HSE06+D3 gives C22H12S4 [P-1] a maximum first-shell bond length around sulfur of 1.743 angstrom.
DFT-LDA gives Au4NiCd [P4/mmm] a volume per atom of 15.7 Å3/atom.
HSE06 hybrid DFT predicts that NaBaOH [#129] has a calculated minimum direct band gap of 3.243 eV.
PET-OMat-S (machine-learned potential) predicts that CaCoF6 [#166] has a second-order elastic constant C11 of 24.49 GPa, a second-order elastic constant C12 of 78.17 GPa, a second-order elastic constant C13 of 52.75 GPa, a second-order elastic constant C33 of 149.0 GPa and a second-order elastic constant C44 of 13.70 GPa.